DFT results

the loss of one H atom from adsorbed CH3C(CH)OH to the Rh(211) surface, leaving CH3C(C)OH* and H* was studied in optB88-vdW//rev-vdW-DF2 (remark: not checked against measurements), where its reaction energy relative to isolated adsorbed species, without coadsorbate interactions equals -0.15 eV.
Within rev-vdW-DF2, H atom transfer from adsorbed CH4 to the Si-terminated NiSi2(111) surface, leaving CH3* (remark: not checked against measurements) is found to have a reaction energy relative to isolated adsorbed species, without coadsorbate interactions of -0.41 eV.
Within rev-vdW-DF2//r2SCAN+rVV10, the reaction Si(nBu)(OH)3 → Si(nBu)(OH)2* + OH* (Si(nBu)(OH)3 = butyltrihydroxysilane) on Ru (0001), bare (supercell area of 1.01 nm²) (remark: not checked against measurements) is found to have a ΔE_rxn (separated reactants → adsorbed products) of -1.58 eV.
the reaction CH3CH2CH2N(CH3)CH3* → CH3CHCH2N(CH3)CH3* + H* on Ni/Si-terminated NiSi(111) was studied in r2SCAN+rVV10//rev-vdW-DF2 (remark: not checked against measurements), where its reaction energy relative to isolated adsorbed species, without coadsorbate interactions equals -0.64 eV.
Within RPBE//rev-vdW-DF2, the reaction CpH* → (Cp)* + H* on Si-terminated hexagonal MoSi2(10-11) (remark: not checked against measurements) is found to have a reaction energy relative to isolated adsorbed species, without coadsorbate interactions of 0.34 eV.
the reaction SiBrI* → SiBr* + I* on Si-terminated C54-TiSi2(111) was studied in r2SCAN+rVV10//rev-vdW-DF2 (remark: not checked against measurements), where its reaction energy relative to isolated adsorbed species, without coadsorbate interactions equals -0.10 eV.
The reaction O-H* + MoO2Cl2 → O-MoO2Cl* + HCl at a full inhibitor layer of phenol (bound by phenol + OH* → C6H5O* + H2O; 3.6 per nm²) on amorphous Al2O3 with 7.2 OH per nm² (1.11 nm² cell) was studied in r2SCAN+rVV10 (remark: not checked against measurements; one patch of a glass that a learned potential made; the slab has a lower form), where its ΔE_rxn (separated reactants → adsorbed products) equals 0.22 eV.
Within rev-vdW-DF2//r2SCAN+rVV10, the reaction Si-H* + SiH3Cl → Si-Cl* + SiH4 on H-terminated Si(100)-(2×1), one H per surface dimer atom (supercell area of 1.18 nm²) (remark: not checked against measurements) is found to have a ΔE_rxn (separated reactants → adsorbed products) of -0.24 eV, a reaction energy from the separated reactants to the separated products of -0.10 eV and an energy cost of desorbing the volatile by-product of 0.14 eV.
The reaction O-H* + (O)2AlEt* → (O)3Al* + C2H6 (later ligand exchange; following O-H* + AlEt3 → O-AlEt2* + C2H6 and then O-H* + O-AlEt2* → (O)2AlEt* + C2H6; the grafted Al is bonded to two O of the surface) on amorphous SiO2 with 4.1 OH per nm² (1.45 nm² cell) was studied in RPBE//r2SCAN+rVV10 (remark: not checked against measurements; may be largely strain; one patch of a glass that a learned potential made), where its reaction energy including product desorption equals 0.48 eV.
Within RPBE//rev-vdW-DF2, the loss of one H atom from adsorbed NH2NH to the Ir(211) surface, leaving NHNH* and H* (remark: not checked against measurements) is found to have a reaction energy relative to isolated adsorbed species, without coadsorbate interactions of -0.76 eV.
The reaction O-H* + MoO2Cl2 → O-MoO2Cl* + HCl at a full inhibitor layer of bis(dimethylamino)dimethylsilane (bound by SiMe2(NMe2)2 + H* → SiC4H12N* + C2H7N; 2.0 per nm²) on β-Si3N4(0001) with 6.0 OH and 6.0 NH per nm² (1.50 nm² cell) was studied in rev-vdW-DF2//r2SCAN+rVV10 (remark: not checked against measurements; the slab has a lower form), where its ΔE_rxn (separated reactants → adsorbed products) equals 0.50 eV and its reaction energy from the separated reactants to the separated products equals 0.76 eV.
Within optB88-vdW//r2SCAN+rVV10, the reaction O-H* + MoOF4 → O-MoOF3* + HF on OH-terminated a-WO3 (4.1 OH/nm²) as a model for tungsten native oxide (supercell area of 1.46 nm²) (remark: not checked against measurements; one patch of a glass that a learned potential made) is found to have a ΔE_rxn (separated reactants → adsorbed products) of -0.65 eV, a reaction energy from the separated reactants to the separated products of 0.31 eV, an energy of the separated products relative to the separated reactants, with surface annealing of -0.18 eV and an energy cost of desorbing the volatile by-product of 0.96 eV.
the reaction W(N(CH3)2)2* + H* → W(N(CH3)2)* + HN(CH3)2* on W(110) was studied in optB88-vdW//rev-vdW-DF2 (remark: this method puts whole depositions too far uphill), where its reaction energy relative to isolated adsorbed species, without coadsorbate interactions equals 1.58 eV.
Within r2SCAN+rVV10//rev-vdW-DF2, the reaction Ir(CH2CHCH2)(CH2CHCH)* → Ir(CH2CHCH2)* + CH2CHCH* on Al/Ir-terminated IrAl(110) (remark: this method puts whole depositions too far uphill) is found to have a reaction energy relative to isolated adsorbed species, without coadsorbate interactions of 0.96 eV.
Within optB88-vdW//rev-vdW-DF2, the elementary step CH3C(CH)CH2* → CH2C(CH)CH2* + H* at the Al/Rh-terminated (110) surface of RhAl (remark: not checked against measurements) is found to have a reaction energy relative to isolated adsorbed species, without coadsorbate interactions of 0.41 eV.
The reaction O-H* + Hf(MeCp)2Me(OMe) → O-Hf(MeCp)2(OMe)* + CH4 (Hf(MeCp)2Me(OMe) = methoxo(methyl)bis(methylcyclopentadienyl)hafnium) at a full inhibitor layer of acetylacetone (enol) (bound by Hacac + OH* → C5H7O2* + H2O; 3.3 per nm²), less one molecule per cell, on amorphous HfO2 with 6.7 OH/nm² (supercell area of 1.19 nm²) was studied in HSE06-D3(BJ)//r2SCAN+rVV10 (remark: not checked against measurements; one patch of a glass that a learned potential made), where its ΔE_rxn (separated reactants → adsorbed products) equals -1.01 eV.